DFT results

With HISS, we obtain for the Zn$_{Al}$–Vac$_{Al}$ center in Al1 N1 (net spin 3 μB at charge +1 and 2 μB at charge 0) (remark: the same atoms are lower as another defect; the spin is unsure; may be a broken-symmetry spin state; such barriers missed their lab check, and real ones can be far lower) a Marcus barrier height for hole trapping at the defect with charge 0 of 0.00 eV.

With DD-r²SCAN, we obtain for the O$_{i}$–O$_{i}$ center in monoclinic Ga1 In1 O4 Zn1 in P2/m (with its cations ordered, net spin 0 μB at charge 0 and 1 μB at charge -1, in a metastable form at charge 0) (remark: a lower electronic state was found; it has rearranged away from the named sites; one charge is never the lowest (negative U); the pair isn't bound at some charges; one vibration describes it poorly; from an extrapolated curve; such barriers missed their lab check, and real ones can be far lower) a non-radiative electron-capture barrier by Marcus theory, starting from charge state 0 of 0.37 eV and a Marcus barrier height for hole trapping at the defect with charge -1 of 0.08 eV.

Calculations on the P$_{N}$–Ga$_{i}$ center in Ga1 N1 (net spin 0 μB at charge +3 and 1 μB at charge +2, in a metastable form at charge +2) with DD-r²SCAN (remark: one charge is never the lowest (negative U); such barriers missed their lab check, and real ones can be far lower) yield a non-radiative electron-capture barrier by Marcus theory, starting from charge state +3 of 0.12 eV, a classical hole trapping barrier from configuration-coordinate potential energy curves, defect charge +2 before capture of 1.05 eV and a Marcus barrier height for hole trapping at the defect with charge +2 of 1.07 eV.

With r²SCAN, we obtain for a vacancy of As in zinc-blende AlAs in F-43m (net spin 0 μB at charge +1 and 1 μB at charge 0) (remark: one charge is never the lowest (negative U); the carrier changes its orbital on the way; such barriers missed their lab check, and real ones can be far lower) a non-radiative electron-capture barrier by Marcus theory, starting from charge state +1 of 0.01 eV and a Marcus barrier height for hole trapping at the defect with charge 0 of 0.19 eV.

Calculations on As$_{Ga}$ in Ga1 P1 (net spin 0 μB at charge +2 and 1 μB at charge +1) with HISS (remark: the same atoms are lower as another defect; such barriers missed their lab check, and real ones can be far lower) yield a non-radiative electron-capture barrier by Marcus theory, starting from charge state +2 of 1.39 eV, a classical hole trapping barrier from configuration-coordinate potential energy curves, defect charge +1 before capture of 0.72 eV and a Marcus barrier height for hole trapping at the defect with charge +1 of 0.56 eV.

Calculations on the As$_{Si}$–Si$_{i}$ center in Si (net spin 1 μB at charge 0 and 0 μB at charge -1) with HISS (remark: it has rearranged away from the named sites; other motions may carry the capture; such barriers missed their lab check, and real ones can be far lower) yield a non-radiative electron-capture barrier by Marcus theory, starting from charge state 0 of 0.11 eV and a Marcus barrier height for hole trapping at the defect with charge -1 of 1.36 eV.

Calculations on the Zr$_{Si}$–Li$_{i}$ center in low quartz (SiO$_{2}$) (net spin 0 μB at charge +1 and 1 μB at charge 0) with HISS (remark: such barriers missed their lab check, and real ones can be far lower) yield a non-radiative electron-capture barrier by Marcus theory, starting from charge state +1 of 0.14 eV.

With HSE, we obtain for the S$_{C}$–Vac$_{Si}$ center in 4H-SiC (on the hexagonal site of Si and the quasi-cubic site of C, net spin 1 μB at charge +1 and 2 μB at charge 0) (remark: the spin is unsure; may be a broken-symmetry spin state; such barriers missed their lab check, and real ones can be far lower) a non-radiative electron-capture barrier by Marcus theory, starting from charge state +1 of 1.67 eV, a classical hole trapping barrier from configuration-coordinate potential energy curves, defect charge 0 before capture of 0.60 eV and a Marcus barrier height for hole trapping at the defect with charge 0 of 0.76 eV.

Calculations on C$_{O}$ in hexagonal La$_{2}$O$_{3}$ (net spin 1 μB at charge +3 and 2 μB at charge +2, in a metastable form at charge +3) with r²SCAN (remark: one charge is never the lowest (negative U); the host also self-traps holes; such barriers missed their lab check, and real ones can be far lower) yield a Marcus barrier height for hole trapping at the defect with charge +2 of 0.01 eV.

Calculations on Os on Cd's site in zinc-blende CdTe in F-43m (net spin 1 μB at charge +1 and 2 μB at charge 0) with DD-r²SCAN (remark: the spin is unsure; such barriers missed their lab check, and real ones can be far lower) yield a non-radiative electron-capture barrier by Marcus theory, starting from charge state +1 of 0.29 eV and a Marcus barrier height for hole trapping at the defect with charge 0 of 0.51 eV.

Calculations on the Sn$_{In}$–Vac$_{In}$ center in bixbyite In$_{2}$O$_{3}$ in Ia-3 (on the In site with 6 O neighbours at a mean 2.18 Å and the In site with 6 O neighbours at a mean 2.19 Å, net spin 2 μB at charge +2 and 1 μB at charge +1) with r²SCAN (remark: one charge would lose its carrier to a band; the host also self-traps holes; from an extrapolated curve; such barriers missed their lab check, and real ones can be far lower) yield a Marcus barrier height for hole trapping at the defect with charge +1 of 0.16 eV.

With HSE, we obtain for Ru$_{i}$ in As1 Ga1 (net spin 0 μB at charge +2 and 1 μB at charge +1) (remark: such barriers missed their lab check, and real ones can be far lower) a non-radiative electron-capture barrier by Marcus theory, starting from charge state +2 of 1.12 eV, a classical hole trapping barrier from configuration-coordinate potential energy curves, defect charge +1 before capture of 0.00 eV and a Marcus barrier height for hole trapping at the defect with charge +1 of 0.00 eV.

Calculations on the Vac$_{O}$–H$_{i}$ center in monoclinic HfO$_{2}$ in P2$_{1}$/c (on the O site with 3 Hf neighbours at a mean 2.08 Å, net spin 0 μB at charge +3 and 1 μB at charge +2) with HISS (remark: one charge is never the lowest (negative U); the pair isn't bound at some charges; such barriers missed their lab check, and real ones can be far lower) yield a non-radiative electron-capture barrier by Marcus theory, starting from charge state +3 of 0.22 eV.

Calculations on the B$_{Si}$–Vac$_{N}$ center in β-Si$_{3}$N$_{4}$ in P6$_{3}$/m (on the N site with 3 Si neighbours at a mean 1.73 Å, net spin 1 μB at charge +1 and 0 μB at charge 0) with r²SCAN (remark: one charge is never the lowest (negative U); from an extrapolated curve; such barriers missed their lab check, and real ones can be far lower) yield a non-radiative electron-capture barrier by Marcus theory, starting from charge state +1 of 1.88 eV, a classical hole trapping barrier from configuration-coordinate potential energy curves, defect charge 0 before capture of 0.26 eV and a Marcus barrier height for hole trapping at the defect with charge 0 of 0.27 eV.

With HISS, we obtain for the Ca$_{Ga}$–Vac$_{O}$ center in β-Ga$_{2}$O$_{3}$ (on the Ga site with 4 O neighbours at a mean 1.84 Å and the O site with 3 Ga neighbours at a mean 1.91 Å, net spin 2 μB at charge +3 and 1 μB at charge +2) (remark: such barriers missed their lab check, and real ones can be far lower) a non-radiative electron-capture barrier by Marcus theory, starting from charge state +3 of 1.46 eV.

With HSE, we obtain for Al$_{Y}$ in cubic Y$_{2}$O$_{3}$ in Ia-3 (on the Y site with 6 O neighbours at a mean 2.28 Å, net spin 0 μB at charge 0 and 1 μB at charge -1) (remark: from an extrapolated curve; such barriers missed their lab check, and real ones can be far lower) a non-radiative electron-capture barrier by Marcus theory, starting from charge state 0 of 0.14 eV.